- La2Si3O9 (P-1), element: O: BSE on r²SCAN redshift of the first oxygen K-edge peak from the conduction band onset by the Bethe-Salpeter equation 2.5 eV, oxygen K-edge XANES linear dichroic signal 1.62 Mb
- CaPtO3 (Cmcm), element: O, site: O1: BSE on r²SCAN redshift of the first oxygen K-edge peak from the conduction band onset by the Bethe-Salpeter equation 0.8 eV, oxygen K-edge XANES linear dichroic signal 6.07 Mb
- BiO4Zr (P-1), element: O, site: O5: BSE on r²SCAN redshift of the first oxygen K-edge peak from the conduction band onset by the Bethe-Salpeter equation 0.0 eV, oxygen K-edge XANES linear dichroic signal 2.48 Mb